interstitial H near the interface of amorphous Al2O3 on amorphous InGa3Zn2O8, 2.6 Å into the amorphous Al2O3 from interface 1, bonded to 1 O at charge +1, bonded to 1 Al at charge -1 by TASK (remark: one site in one model; shallow levels aren't counted) => Fermi-level-independent charge state in the band gap of amorphous InGa3Zn2O8 1 e